First-principles data

With r2SCAN, we obtain for Au2Bi (space group I4/mmm) a formation energy per atom of 0.11 eV per atom.